Calculated properties

We ran rVV10 on a sheet of Hf$_3$SnS$_8$ (hafnium tin sulfide) [No. 10] (1-layer-thick film) and found that its m$_h$* (harmonic average over directions) is 0.378 mₑ.
We ran DFT (r2SCAN) on YAlO3 [Pnma] and found that its m$_h$* (harmonic average over directions) is 1.048 mₑ.
When BaPbSr2Hf2S8 [Amm2] is calculated with DFT (r2SCAN) (remark: doubtful), the m$_h$* (harmonic average over directions) is 0.983 mₑ.
We ran WC on HfSe2 [Pca21] and found that its m$_h$* (harmonic average over directions) is 0.265 mₑ.
When HRhS$_2$ [No. 31] is calculated with TM, the m$_h$* (harmonic average over directions) is 0.920 mₑ.
We ran DFT (LDA) on Hf$_2$PtS$_3$Se$_3$ [No. 8] (remark: doubtful) and found that its m$_h$* (harmonic average over directions) is 0.401 mₑ.
When Sc$_4$Se$_3$STe$_2$ [No. 8] is calculated with TM, the m$_h$* (harmonic average over directions) is 0.474 mₑ.
When CsMgZn$_3$As$_3$ (cesium magnesium zinc arsenide) [No. 25] is calculated with hybrid DFT (HSE06), the m$_h$* (harmonic average over directions) is 0.317 mₑ.
When NaLi$_3$N$_{12}$ (sodium lithium nitride) [No. 12] is calculated with DFT (r2SCAN), the m$_h$* (harmonic average over directions) is 1.955 mₑ and the E$_{mix}$ (ref. LiN$_3$ and NaN$_3$, both C2/m) is 11.66 meV/atom.
When LiH$_3$S$_2$ [No. 12] is calculated with PBEsol+D3 (remark: doubtful), the m$_h$* (harmonic average over directions) is 1.323 mₑ.
When LiTaRuSi (lithium tantalum ruthenium silicide) [No. 216] is calculated with rev-vdW-DF2, the m$_h$* (harmonic average over directions) is 0.614 mₑ.
When Ba$_3$Sr$_3$Bi$_2$SbCl$_3$ [No. 8] is calculated with DFT (LDA), the m$_h$* (harmonic average over directions) is 0.402 mₑ.
We ran DFT (LDA) on Ba4Te3Se [Im-3m] and found that its m$_h$* (harmonic average over directions) is 0.209 mₑ.
We ran DFT (PBEsol) on Hg4Mg6SSeTe8 [Pm] and found that its m$_h$* (harmonic average over directions) is 0.145 mₑ, its shear modulus (VRH average) is 12.90 GPa, its isotropic Young's modulus in the Voigt–Reuss–Hill (VRH) scheme is 34.91 GPa, its highest Gamma-point phonon wavenumber of the calculated cell is 276.3 1/cm, its E$_{mix}$ (ref. Mg$_3$Hg$_2$STe$_4$ and Mg$_3$Hg$_2$SeTe$_4$, both R3m) is -0.919 meV/atom and its Poisson's ratio from the Hill-averaged bulk and shear moduli is 0.353.
We ran r2SCAN+D3(BJ)-ATM on Mg$_2$Cd$_2$Se$_3$Te [No. 160] and found that its m$_h$* (harmonic average over directions) is 0.364 mₑ.
When Na$_2$HgF$_4$ (sodium mercury fluoride) [No. 12] is calculated with DFT (r2SCAN) (remark: doubtful), the m$_h$* (harmonic average over directions) is 2.786 mₑ.